Calculated properties

Cs3 P1 Se7 Sn1 in P1̄, #2, V_{Cs}⁰ center (9-fold site), 24-atom supercell by DFT-r2SCAN => net spin moment of the cell 1 μB, largest spin moment on one atom 0.203 μB
Al1 In1 O3 in R3, #146, Zn_{Al} center (site 2 of 2), 1 of 8 replaced by DFT (LDA) => net spin moment of the cell 1 μB, largest spin moment on one atom 0.139 μB